DFT results

crystal; symmetry; case; theory; remark; result
In+Nb co-substituted HfO2 with the tetragonal P42/nmc structure (cation-site fractions: 6.25% In, 6.25% Nb); -; stress-free, one quasi-random Hf28In2Nb2O64 cell; r2SCAN+rVV10; "this method missed its lab check; the tetragonal cell is distorted, and is tetragonal only on average"; total energy relative to the ferroelectric orthorhombic phase (Pca21) 66.1 meV per formula unit
amorphous Si3N4 with 4.3 NH2 and 4.3 NH per nm²; -; "reaction N-H* + Hf(OtBu)4 → N-Hf(OtBu)3* + tBuOH (Hf(OtBu)4 = tetrakis(tert-butoxo)hafnium) at a full inhibitor layer of acetylacetone (enol) (bound by Hacac + NH2* → C5H7O2* + NH3; 3.4 per nm²), less one molecule per cell,, 1.16 nm² cell"; r2SCAN+rVV10; "not checked against measurements; a higher saddle may lie on the way; crowded by its periodic images; its edge-sharing tetrahedra may be unusually reactive; one patch of a glass that a learned potential made; the slab has a lower form"; activation energy from the adsorbed state 4.02 eV
amorphous SiO2 surface with an OH density of 4.1 nm⁻²; -; "(cyclopentadienyl)tris(dimethylamido)hafnium adsorbed on a full inhibitor layer of bis(dimethylamino)dimethylsilane (bound by SiMe2(NMe2)2 + H* → SiC4H12N* + C2H7N; 2.1 per nm²), less one molecule per cell,, 1.45 nm² cell, gas at 10 Pa"; transition-state theory on optB88-vdW//r2SCAN+rVV10; "not checked against measurements; one patch of a glass that a learned potential made; the reference layer relaxed to a lower form; the slab has a lower form; with estimated vibrations"; log10 θ_mol,eq (fractional, non-reactive) at 250 °C -4.8
the reaction N2H4* + O* → NH2NH* + OH* on Mo(111); -; -; optB88-vdW//rev-vdW-DF2; the same calculation in rev-vdW-DF2 missed its lab check; activation energy relative to the separately adsorbed reactants 0.07 eV
am-InGaZnO4; -; O atom (bonded to 1 Ga and 3 Zn at 1.87 to 2.15 Å), defect-free, quenched sample 2; LAK on r2SCAN geometries; "such values missed their lab check; a learned potential made the glass"; NQCC C_Q for ¹⁷O 2.49 MHz
a 3-layer stack of WSe2 in AbA BaB AbA stacking; -; sites lettered from the bottom, anions in capitals; HSE06 on r2SCAN+rVV10 geometries; not checked against measurements; "atom-averaged electrostatic potential of layer 2 minus that of layer 1 (counting from the bottom) 7.4 mV; atom-averaged electrostatic potential of layer 3 minus that of layer 2 (counting from the bottom) -7.4 mV"
fcc Rh Σ27 (1 -4 1)/(-11 -4 5) asymmetric grain boundary (θ = 35.4°) with interstitial O; -; site ranked 18 of 146 from the most stable by a learned potential, 1.09 solute atoms per nm²; PBEsol; not checked against measurements; energy of segregation from the most favorable bulk Rh site (negative for exothermic segregation) -1.64 eV
rutile-type TiO2 with 1 Ge substituted for Ti per 8 formula units; -; (110) film at +2% biaxial strain, space group Cm; LDA; "not checked against measurements; for one orientation of the dopants"; "elastic strain energy relative to the stress-free state 39.8 meV per formula unit; in-plane stress (σ_xx + σ_yy)/2 (tensile positive) 9.3 GPa"
wurtzite AlN with Mg on 16.7% of the cation sites and Si on 16.7% of the cation sites; -; stress-free, one quasi-random Al32Mg8Si8N48 cell, single domain; LDA; not checked against measurements; "piezoelectric coefficient e33 1.58 C/m2; piezoelectric coefficient e31 -0.64 C/m2; piezoelectric coefficient e15 -0.36 C/m2; effective e31 of a clamped film -1.16 C/m2"
CH* dissociation to C* and H* on the Co/Si termination of CoSi2(110); -; -; r2SCAN+rVV10//rev-vdW-DF2; the same calculation in rev-vdW-DF2 missed its lab check; E_a from the adsorbed reactant 1.88 eV
clean Ge(001)-2×1, strained by −3.0% in its plane; -; reaction SiH4(g) → SiH3* + H* (dissociative adsorption) at the two atoms of one dimer (bare Ge and bare Ge), 2.41 nm² cell; transition-state theory on RPBE//r2SCAN+rVV10; r2SCAN+rVV10 missed its lab check on barriers; "log10 of the number of barrier crossings per second per free site from the gas at 1 Torr, 300 °C -4.5; log10 of the number of barrier crossings per second per free site from the gas at 1 Torr, 400 °C -3.4; log10 of the number of barrier crossings per second per free site from the gas at 1 Torr, 500 °C -2.5"
amorphous mixed oxide of indium, gallium and zinc in the atomic proportions 1:3:6; -; "Ga atom (neighbours O at 1.82, 1.84 and 1.86 Å; H at 1.67 Å; nearest metal Zn at 2.96 Å; 1.67 Å from the defect) at an O vacancy holding one H (charge -1; as H on metal; the missing O was bonded to 1 In, 1 Ga and 2 Zn; nearest metals Ga at 1.9 Å, Zn at 2.0 Å, Zn at 2.3 Å, In at 2.9 Å and Zn at 3.5 Å)"; r2SCAN; "not checked against measurements; a learned potential made the glass; it may ionize in a larger cell; metals trap two of the electrons, and in HSE06 such forms are almost never as stable as charge +1; without the cell's charged background, about 0.2 eV higher per unit of positive charge; with the core hole its sign may differ"; "ΔE_B(Ga 1s, initial state) with respect to the pristine-film Ga average 0.62 eV; initial-state Ga 1s core-level binding energy shift relative to the same atom in the defect-free structure 0.64 eV"
amorphous Al2O3 surface with an OH density of 7.2 nm⁻²; -; HfCl4 adsorbed, 1.11 nm² cell; rev-vdW-DF2//r2SCAN+rVV10; "not checked against measurements; includes a surface proton's move; one patch of a glass that a learned potential made; the slab has a lower form"; adsorption energy for molecular (undissociated) adsorption, negative if favorable -2.15 eV
amorphous HfO2 slab terminated by 6.7 F per nm²; -; aniline adsorbed, 1.19 nm² cell; optB88-vdW//r2SCAN+rVV10; "not checked against measurements; includes a rearrangement of the surface; one patch of a glass that a learned potential made; the slab has a lower form"; adsorption energy for molecular (undissociated) adsorption, negative if favorable -1.51 eV
amorphous gallium zinc oxide with an atomic Ga:Zn ratio of 1:2; -; "Zn atom (neighbours O at 1.94, 1.98, 2.06 and 2.17 Å; nearest metal Zn at 2.72 Å; 5.45 Å from the defect) at an O vacancy holding one H (charge 0; as H on metal; the missing O was bonded to 1 Ga and 3 Zn; nearest metals Zn at 1.7 Å, Zn at 1.9 Å, Zn at 2.3 Å, Ga at 2.7 Å and Zn at 3.3 Å)"; r2SCAN; "a learned potential made the glass; this form is never the stable one in HSE06"; "s-channel spin population in the atom's projector augmented-wave sphere 0.005 electrons; p component of the local spin magnetization in the PAW sphere 0.004 electrons; d component of the site-projected spin magnetisation (PAW sphere) 0.001 electrons"
hydroxylated monoclinic ZrO2(-111), with 4.5 bridging OH per nm²; -; "reaction [C4H8O]H* + MoO2Cl2 → [C4H8O]MoO2Cl* + HCl at a full inhibitor layer of butanal (bound by butanal + H* → C4H9O*; 3.0 per nm²), 1.33 nm² cell, gas at 10 Pa"; transition-state theory on ωB97M-V//r2SCAN+rVV10; "not checked against measurements; with estimated vibrations"; "Arrhenius E_a of the reaction from the adsorbed state at 400 °C 0.35 eV; log10 k_fwd (k_fwd in s⁻¹, adsorbed reactant) at 400 °C 10.6; common logarithm of the rate coefficient for the reverse process (per second) at 400 °C 8.2; log10 of the reactive sticking coefficient at 400 °C 0.0"
gas-phase dissociative electron attachment e⁻ + 1-C4H8 → allyl + CH3⁻; -; parent molecule: 1-butene, allyl: allyl radical; B2GP-PLYP-D3(BJ)//ωB97X-D3(BJ); not checked against measurements; thermodynamic threshold energy at 0 K 3.14 eV
elementary step CH2C* → CH2* + C* on IrAl(110) with mixed Al/Ir termination; -; -; harmonic transition-state theory on r2SCAN+rVV10//rev-vdW-DF2; the same calculation in rev-vdW-DF2 missed its lab check on barriers; "log10 of the forward rate coefficient in s⁻¹ at 200 °C -8.8; log10 of the forward rate coefficient in s⁻¹ at 300 °C -5.0; log10 of the forward rate coefficient in s⁻¹ at 400 °C -2.4; log10 of the reverse rate coefficient in s⁻¹ per surface site at 300 °C, for unit coverages of the reacting species 3.7"
an isolated pair of neutral Nb and La atoms; -; lowest electronic state found, relative to the separate atoms; scalar-relativistic PBE0; not checked against measurements; "interaction energy at a separation of 0.35 Å 8700.1 eV; interaction energy at a separation of 0.4 Å 5982.2 eV; interaction energy at a separation of 0.45 Å 4301.1 eV; interaction energy at a separation of 0.5 Å 3183.9 eV; interaction energy at a separation of 0.6 Å 1811.4 eV; interaction energy at a separation of 0.7 Å 1045.1 eV"
C (carbon); Fd-3m; ordered alloy with nitrogen at a site fraction x = 1/16 on the carbon sublattice, neutral C15N cell of symmetry R3m; RPBE; may be of another magnetic state; "average cell edge a reduced to the host unit cell 3.609 Å; mean angle between the b and c axes of the host cell 88.78 deg; mean cell angle β (of the host's cell) 91.22 degrees; mean cell angle γ (of the host's cell) 91.22 degrees"
V2N (divanadium nitride); P-31m; solute W atoms, rich limits set by the pure elements or spontaneous vacancies, ignoring other compounds; PBEsol on r2SCAN geometries; "the same calculation in r2SCAN missed its lab check; this route is in doubt"; "activation energy for V-vacancy-mediated diffusion at equilibrium under V-rich conditions, referenced to the most stable site 6.16 eV; equilibrium activation energy Q for diffusion via V vacancies in the N-rich limit, measured from its lowest-energy site 4.47 eV"
an isolated pair of neutral H and Al atoms; -; lowest electronic state found, head-on collision, by centre-of-mass energy; scalar-relativistic ωB97M-V; not checked against measurements; "distance of closest approach at 1 eV 1.071 Å; distance of closest approach at 3 eV 0.995 Å; distance of closest approach at 10 eV 0.835 Å; distance of closest approach at 30 eV 0.620 Å; distance of closest approach at 100 eV 0.3641 Å; distance of closest approach at 300 eV 0.2121 Å"
amorphous mixed oxide of indium, gallium and zinc in the atomic proportions 1:1:2; -; "H atom (of a hydroxyl; nearest O at 0.966 and 2.62 Å; its O has Zn at 1.91 Å (which has 4 O), Zn at 2.05 Å (5 O)) at interstitial H (charge -1; as a hydroxyl; nearest metals Zn at 2.5 Å, Zn at 2.6 Å, Ga at 2.9 Å, In at 3.4 Å and Ga at 3.5 Å)"; HSE06 on r2SCAN geometries; "such values missed their lab check, which had only other elements; a learned potential made the glass; metals trap two of the electrons, and in HSE06 such forms are almost never as stable as charge +1"; "²H quadrupole coupling C_Q (eQV_zz/h) 0.305 MHz; quadrupolar asymmetry 0.06"
zinc-blende SiC (3C, F-43m) containing 4.5×10²⁰ Sb atoms/cm³ in place of 0.926% of the C atoms; -; periodic array of neutral dopants, at the undoped r2SCAN lattice, no spin-orbit coupling; LAK on r2SCAN geometries; not checked against measurements; no. of mobile electrons per dopant atom 1
reactant complex for gas-phase oxidative addition of SiH2Cl2 to RhCl(CO)2 to give Rh(SiH2Cl)Cl2(CO)2; -; singlet; r2SCAN-D4//ωB97X-D3(BJ); not checked against measurements; relative enthalpy ΔH at 298 K (isolated reactants taken as zero) -77.6 kJ mol⁻¹
gaseous tin tetraiodide (SnI4); -; Sn atom (bonded to 4 I), isolated molecule; PBEsol ΔSCF on r2SCAN+rVV10 geometries; -; core-level Sn 3d5/2 binding-energy shift (relative to Sn bonded to 4 C in gaseous SnMe4) 2.46 eV
gas-phase reaction Li(iPr-amd) → Li + iPr-amd; -; iPr-amd: N,N'-diisopropylacetamidinato; ωB97M(2)//PBE0-D3(BJ); not checked against measurements; reaction enthalpy for bond cleavage at 298 K 369.4 kJ mol⁻¹
gas-phase dissociation AlCl(NMe3) → Al(NMe3) + Cl; -; -; PBE0-D3(BJ)//ωB97X-D3(BJ); not checked against measurements; D_0 5.05 eV
gas-phase reaction RhCp(CO)(CNMe) → RhCp(CNMe) + CO; -; CNMe: methyl isocyanide; ωB97M-V//PBE0-D3(BJ); "not checked against measurements; a ground state's spin is unsure"; "reaction enthalpy for bond cleavage at 298 K 219.0 kJ mol⁻¹; reaction Gibbs free energy at 298 K and 1 bar 171 kJ mol⁻¹; reaction Gibbs free energy at 500 K and 1 bar 138 kJ mol⁻¹; reaction Gibbs free energy at 700 K and 1 bar 104 kJ mol⁻¹"
reaction 5 Nb(CH3O)5(g) + 3 SiHCl3(g) → Nb5Si3(s) + 25 CO(g) + 69/2 H2(g) + 9 HCl(g); -; -; rev-vdW-DF2; this method missed its lab check, putting depositions too far uphill; "electronic reaction energy ΔE_r 57.46 eV; free energy of reaction, ΔG_r, at 200 °C and a partial pressure of 1 bar for each gas 10.40 eV; free energy of reaction, ΔG_r, at 300 °C and a partial pressure of 1 bar for each gas 2.54 eV; free energy of reaction, ΔG_r, at 400 °C and a partial pressure of 1 bar for each gas -5.37 eV"
Si (elemental silicon); Fd-3m; N dopant on the Si lattice site at the Shockley partial with 90° between its line and Burgers vector, Burgers vector 1/6⟨112⟩, line along ⟨110⟩, glide plane (111), core structure: glide set, with the double-period reconstruction, one defect per 15.4 Å of line; HSE06 on r2SCAN geometries; the same calculation in r2SCAN missed its lab check; "dislocation binding energy for a Fermi level 0.09 eV above the valence band maximum, positive if attractive 1.26 eV; dislocation binding energy for a Fermi level 0.97 eV above the valence band maximum, positive if attractive 1.51 eV"
amorphous In-Ga oxide (In:Ga = 2:1); -; "In atom (neighbours O at 2.08, 2.17, 2.20 and 2.21 Å; nearest metal In at 3.11 Å; 1.81 Å from the defect) with the most spin in its sphere at an O vacancy (charge +1; the missing O was bonded to 2 In and 2 Ga; nearest metals In at 1.8 Å, Ga at 2.0 Å, In at 2.3 Å, Ga at 2.8 Å and Ga at 3.4 Å)"; r2SCAN; "not checked against measurements; a learned potential made the glass; it may ionize in a larger cell; this method's Ga and In couplings were 30 to 70% too small in two measured radicals; the isotropic part lacks core polarization; this form is never the stable one in HSE06"; "isotropic ¹¹⁵In HFCC 2816 MHz; ¹¹⁵In HFCC (smallest-magnitude principal component) 2750 MHz; ¹¹⁵In hyperfine interaction along the principal axis of second-strongest coupling 2752 MHz; principal ¹¹⁵In hyperfine coupling constant of greatest magnitude 2947 MHz"